First-principles data

CGeSiSn(010) surface (Pmm2) (d_slab = 16.9 Å) was studied in r2SCAN, where its ⟨d_NN⟩ equals 2.203 Å, its geometric slab thickness excluding atomic radii equals 16.25 Å and its closest atom–atom distance equals 1.933 Å. CaSr5(010) surface (Pmmn) (d_slab = 6.2 Å) was studied in r2SCAN, where its ⟨d_NN⟩ equals 4.091 Å, its geometric slab thickness excluding atomic radii equals 4.052 Å and its closest atom–atom distance equals 4.052 Å. The (100) surface of W2CoPt (I4/mmm) (5.6 Å film) was studied in r2SCAN, where its ⟨d_NN⟩ equals 2.612 Å, its geometric slab thickness excluding atomic radii equals 3.690 Å and its closest atom–atom distance equals 2.561 Å. B2V2Zr(100) surface (I4/mmm) (d_slab = 10.2 Å) was studied in PBEsol, where its ⟨d_NN⟩ equals 2.098 Å, its geometric slab thickness excluding atomic radii equals 8.469 Å and its closest atom–atom distance equals 1.695 Å. AgAlAu4Mg2(11-20) surface (R-3m) (d_slab = 4.5 Å) was studied in r2SCAN, where its ⟨d_NN⟩ equals 2.677 Å, its geometric slab thickness excluding atomic radii equals 2.501 Å and its closest atom–atom distance equals 2.594 Å. Within r2SCAN, Ag5Au(110) surface (P4/mmm) (d_slab = 8.1 Å) is found to have a ⟨d_NN⟩ of 2.858 Å, a geometric slab thickness excluding atomic radii of 6.104 Å and a closest atom–atom distance of 2.845 Å. Within r²SCAN+D3(BJ), an isolated sheet of CrSiTe3 (R-3) (1L) is found to have a ⟨d_NN⟩ of 2.521 Å, a thickness excluding van der Waals radii of 3.469 Å and a lattice parameter a of 6.786 Å. Fe3Mn(0001) surface (P63/mmc) (d_slab = 9.7 Å) was studied in r2SCAN, where its ⟨d_NN⟩ equals 2.519 Å, its geometric slab thickness excluding atomic radii equals 9.011 Å and its closest atom–atom distance equals 2.430 Å. Within PBEsol, Al2PtSr(11-20) surface (R-3m) (d_slab = 10.8 Å) is found to have a ⟨d_NN⟩ of 2.681 Å, a geometric slab thickness excluding atomic radii of 9.109 Å and a closest atom–atom distance of 2.425 Å. Within PBEsol, L12 Au3Cu(311) surface (d_slab = 4.8 Å) is found to have a ⟨d_NN⟩ of 2.580 Å, a geometric slab thickness excluding atomic radii of 3.428 Å and a closest atom–atom distance of 2.504 Å. A (0001) slab of Hf2Se (thickness ~12 Å, Sn replacing the outermost Hf atoms) was studied in PBEsol, where its ⟨d_NN⟩ equals 2.787 Å, its thickness excluding van der Waals radii equals 10.56 Å and its substituent–host NN distance in the slab equals 3.032 Å. A (100) slab of Ga3LaZn (thickness ~9 Å, Al replacing the outermost Ga atoms) was studied in PBEsol, where its ⟨d_NN⟩ equals 2.689 Å, its thickness excluding van der Waals radii equals 6.875 Å and its substituent–host NN distance in the slab equals 2.568 Å. Within r2SCAN, Al4MgY(10-10) surface (P-3m1) (d_slab = 14.3 Å) is found to have a ⟨d_NN⟩ of 2.828 Å, a geometric slab thickness excluding atomic radii of 12.93 Å and a closest atom–atom distance of 2.603 Å. Al2Au8Mg(001) surface (C2/m) (d_slab = 12.4 Å) was studied in PBEsol, where its ⟨d_NN⟩ equals 2.653 Å, its geometric slab thickness excluding atomic radii equals 11.41 Å and its closest atom–atom distance equals 2.583 Å. Within PBEsol, a (100) film of Zr2ZnAl (about 11 Å thick ({110} on the underlying tetragonal axes), with In for the outermost Al) is found to have a ⟨d_NN⟩ of 2.886 Å, a thickness excluding van der Waals radii of 8.939 Å and a substituent–host NN distance in the slab of 3.012 Å. Within HSE06, Hg2MgSe3(100) surface (Imm2) (d_slab = 6.5 Å) is found to have a ⟨d_NN⟩ of 2.570 Å, a geometric slab thickness excluding atomic radii of 4.712 Å and a closest atom–atom distance of 2.525 Å. The (11-20) surface of Ba2AuP (R3m) (11.4 Å film) was studied in HSE06, where its ⟨d_NN⟩ equals 3.001 Å, its geometric slab thickness excluding atomic radii equals 9.077 Å and its closest atom–atom distance equals 2.824 Å. Within r2SCAN, the (11-20) surface of Mg2LaAu4Zn (R-3m) (11.3 Å film) is found to have a ⟨d_NN⟩ of 2.760 Å, a geometric slab thickness excluding atomic radii of 9.207 Å and a closest atom–atom distance of 2.647 Å. Within PBEsol, a (110) film of TiRhAs (about 8 Å thick (on the ordered crystal's own axes), with P for the outermost As) is found to have a ⟨d_NN⟩ of 2.421 Å, a thickness excluding van der Waals radii of 6.023 Å and a substituent–host NN distance in the slab of 2.464 Å. Ag2F6GaPd(110) surface (P-1) (d_slab = 9.7 Å) was studied in r2SCAN, where its ⟨d_NN⟩ equals 2.000 Å, its geometric slab thickness excluding atomic radii equals 8.990 Å and its closest atom–atom distance equals 1.819 Å. Within r2SCAN, GeSc2(001) surface (P4/nmm) (d_slab = 7.4 Å) is found to have a ⟨d_NN⟩ of 2.901 Å, a geometric slab thickness excluding atomic radii of 5.047 Å and a closest atom–atom distance of 2.880 Å. NbPRu(001) surface (Pnma) (d_slab = 3.6 Å) was studied in r2SCAN, where its ⟨d_NN⟩ equals 2.373 Å, its geometric slab thickness excluding atomic radii equals 1.998 Å and its closest atom–atom distance equals 2.266 Å. Ra2Si(311) surface (Fm-3m) (d_slab = 9.7 Å) was studied in r2SCAN, where its ⟨d_NN⟩ equals 3.364 Å, its geometric slab thickness excluding atomic radii equals 8.863 Å and its closest atom–atom distance equals 3.247 Å. Within r2SCAN, Al3Ir2La(110) surface (Cmcm) (d_slab = 18.5 Å) is found to have a ⟨d_NN⟩ of 2.580 Å, a geometric slab thickness excluding atomic radii of 18.29 Å and a closest atom–atom distance of 2.435 Å. A sheet of Li2ThBr6 (P-31m) (1 layer) was studied in r²SCAN+D3(BJ), where its ⟨d_NN⟩ equals 2.776 Å, its thickness excluding van der Waals radii equals 3.126 Å and its lattice parameter a equals 6.944 Å. ordered AlAs0.5Sb0.5(010) surface (R-3m) (d_slab = 9.5 Å) was studied in PBEsol, where its ⟨d_NN⟩ equals 2.606 Å, its geometric slab thickness excluding atomic radii equals 7.824 Å and its closest atom–atom distance equals 2.519 Å. F6RuTl(11-20) surface (R-3m) (d_slab = 7.7 Å) was studied in HSE06, where its ⟨d_NN⟩ equals 1.985 Å, its geometric slab thickness excluding atomic radii equals 6.644 Å and its closest atom–atom distance equals 1.832 Å. Within r2SCAN, Au2BiY2(100) surface (P4/mbm) (d_slab = 3.9 Å) is found to have a ⟨d_NN⟩ of 3.007 Å, a geometric slab thickness excluding atomic radii of 3.139 Å and a closest atom–atom distance of 2.997 Å. Within PBEsol, Mn2Si2Y(100) surface (I4/mmm) (d_slab = 7.7 Å) is found to have a ⟨d_NN⟩ of 2.444 Å, a geometric slab thickness excluding atomic radii of 5.880 Å and a closest atom–atom distance of 2.301 Å. Within HSE06, Na3S4Ta(100) surface (I-42m) (d_slab = 6.2 Å) is found to have a ⟨d_NN⟩ of 2.443 Å, a geometric slab thickness excluding atomic radii of 4.194 Å and a closest atom–atom distance of 2.260 Å. Ba2O4Sc(001) surface (I4/mmm) (d_slab = 6.6 Å) was studied in r2SCAN, where its ⟨d_NN⟩ equals 2.294 Å, its geometric slab thickness excluding atomic radii equals 4.199 Å and its closest atom–atom distance equals 2.081 Å. C2V3(010) surface (Cmcm) (d_slab = 9.3 Å) was studied in r2SCAN, where its ⟨d_NN⟩ equals 1.973 Å, its geometric slab thickness excluding atomic radii equals 8.335 Å and its closest atom–atom distance equals 1.917 Å.